Calculated properties

At the B3LYP-D3(BJ) energies with OrbMol vibrations in transition-state theory and a hole-coating simulation level, (t-C4H9)2Si(CH3)(OCH3) at T = 375 °C shows a log10 of the slower surface's coated share of -4.52.
According to DFT-r2SCAN, Cs2SiF6 [Fm-3m] has an energy of formation of -3.43 eV per atom. In experiments on Cs2SiF6 (Fm-3m), the formation enthalpy is -2801 kJ/mol (298 K).
At the DFT-r2SCAN level, PdP2 [C2/c] shows an energy of formation of -0.50 eV per atom.
According to r2SCAN+U, RbVTeO6 [P3] has a volume of 15.9 Å³ per atom.
According to DFT-r2SCAN, a (0001) slab of CaMg2N2 [P-3m1] has an ionization potential of 3.23 eV.
At the HSE (32% exact exchange) level, the Se impurity in Al28Ga16B4N48 strained by −1% shows an energy over the unstrained binaries of 181 meV per cation.
At the r2SCAN level, Ge–20% Si alloy with aluminum doping of 10^17.8 cm⁻³, grown at 600 °C under a hydrogen partial pressure of 10^−1 bar and post-annealed at 300 °C shows a log10 of the holes per cm³ of 17.82 and a supersaturation of -0.731 eV.
At the r2SCAN+rVV10 level, a (110) slab of SrCaPt [F-43m] shows a surface energy of 0.77 J/m².
At the DFT-HSE06 level, LiAlS2 [P3m1] shows a computed least direct gap of 2.68 eV.
According to DFT-r2SCAN, a (11-21) slab of La3Mg3Ni2Au [P-6] (spin-paired calculation) has a surface energy of 0.93 J/m².
According to DFT-r2SCAN, RaNiSi [Cmce] has a volume of 25.6 Å³ per atom.
According to DFT-PBE, YPb3 [Pm-3m] has a computed band gap of 0.00 eV. Measurements on YPb3 (Pm-3m) find a band gap of 0 eV (L1_2, a metal, no gap).